crystal; system; method; remark; result
F at a Σ = 7 (0001) twist boundary in hcp Ru; one impurity atom per 1.33 nm²; r2SCAN; not checked against measurements; ΔE_seg,FS from substitutional bulk Ru, solute in as-cleaved position, negative if bound -3.77 eV
P at the coincidence interface of Ru(0001) with N-terminated wurtzite AlN(000-1); one solute atom per 0.76 nm², matched at 4:3 surface cells, rotated by 30°, AlN strained by 0.5% and 0.5%; r2SCAN; "not checked against measurements; an idealized interface, with no sites tried inside the AlN; includes a transfer of charge that parted faces wouldn't have"; free-surface segregation energy, solute on the AlN fracture surface, referenced to a substitutional site in bulk ruthenium (negative if bound) -3.17 eV
Ti at the coincidence interface of Ru(0001) with N-terminated WC-type TaN(0001); one solute atom per 1.01 nm², matched at 16:13 surface cells, rotated by 13.9°, TaN strained by 2.2% and 2.2%; r2SCAN; "not checked against measurements; an idealized interface, with no sites tried inside the TaN; the fracture surfaces are metastable"; free-surface segregation energy, solute on the TaN fracture surface, referenced to a substitutional site in bulk ruthenium (negative if bound) -2.91 eV
Sn segregated to the coincidence interface between Ru(0001) and O-terminated alpha-quartz SiO2(0001); 1 solute per 0.82 nm², 13:4 surface unit cell match, twist angle 13.9°, SiO2 strain -0.9% and -0.9%; r2SCAN; "not checked against measurements; an idealized interface, with no sites tried inside the SiO2; the fracture surfaces are metastable; the bare oxygen-rich face may have a lower form"; free-surface segregation energy of a substitutional solute in ruthenium, segregated to the Ru fracture surface (negative if bound) -2.46 eV